DFT results

When a neutral missing Ru atom (VRu) (next to 4 Al, 1 Nb and 3 Ti) in monoclinic Ti₂NbRu₆Al₃ (C2/m) (vs. pure elements, 24 atoms/cell) is calculated with PET-OMat-S (machine-learned potential), the defect formation enthalpy ΔH_f is 2.33 eV.
When tetragonal Sc₂PdCu₂ (100) (P4/mbm) (13.7 Å thin film) is calculated with PBEsol, the density of states N(E) averaged over approximately E_F ± 0.2 eV is 0.774 states/eV per atom.
We ran SOGGA11 on a neutral As-on-Ga antisite defect (AsGa) (site 6 of 8) in monoclinic ordered GaP₀.₂₅As₀.₃₇₅Sb₀.₃₇₅ (Pm) (vs. pure elements, 32 atoms/cell) (remark: doubtful: it includes the strain energy of another functional's geometry) and found that its defect formation enthalpy ΔH_f is 1.67 eV.
We ran PET-OMat-S (machine-learned potential) on Cl substituting for Se (next to 1 Cd, 2 Hg and 1 Zn) in Cd2HgZn3Se6 (Cm) (1 in 18) and found that its ΔE_sub is -0.42 eV.
When tetragonal Ni₄Au₃ (100) (I4/mmm) (5.5 Å thin film) is calculated with PBEsol, the ⟨d_NN⟩ is 2.458 Å, the film thickness t from the outermost nuclear positions is 4.794 Å and the shortest nearest-neighbor distance is 2.333 Å.
When tetragonal GdCoSi₃ (100) (I4mm) (6.0 Å thin film) is calculated with HSE06 (remark: doubtful: it includes the strain energy of another functional's geometry), the γ_surf is 1.37 J m⁻².
When the (10-10) surface of Ga6P5As (P31m) (5.8 Å film) is calculated with PBEsol, the γ_surf is 0.82 J m⁻².
When monoclinic ordered Cd₀.₆Zn₀.₄S (100) (C2) (4.5 Å thin film) is calculated with r2SCAN+D4 (remark: doubtful: it includes the strain energy of another functional's geometry), the γ_surf is 0.81 J m⁻².
When orthorhombic LiEuO₂ (100) (Pnma) (5.6 Å thin film) is calculated with r2SCAN, the maximum local spin moment is 6.016 μB.
We ran HSE06 on a Si-on-Ga substitution (SiGa) in hexagonal BaPd₃Ga₂ (P6/mmm) (sublattice concentration 1/12) and found that its ΔE_sub is 0.27 eV.
When tetragonal Mg₄ZnGa (110) (P4/mmm) (11.5 Å thin film) is calculated with vdW-DF-C09 (remark: doubtful), the density of states N(E) averaged over approximately E_F ± 0.2 eV is 0.476 states/eV per atom.
We ran PBEsol on hexagonal TiPtGa (112̄0) (P6₃/mmc) (8.7 Å thin film) and found that its γ_surf is 1.98 J m⁻².
We ran AM05 on tetragonal Pt₄Ni₃Sn (100) (I4/mmm) (3.9 Å thin film) (remark: doubtful: it includes the strain energy of another functional's geometry) and found that its γ_surf is 2.21 J m⁻².
When a neutral missing In atom (VIn) (site 1 of 6) in rhombohedral In₆AlP₅Sb₂ (R3m) (42-atom supercell) is calculated with PBEsol (remark: doubtful), the total magnetic moment per cell is 0.328 μB and the maximum local spin moment is 0.027 μB.
We ran r2SCAN on a Br-on-Se substitution (BrSe) in monoclinic Ga₂SSeTe (Cc) (sublattice concentration 1/6) and found that its ΔE_sub is 1.35 eV.
We ran PET-OMAD-S (machine-learned potential) on tetragonal TaWAu (P4/nmm) and found that its E_form is -0.09 eV atom⁻¹.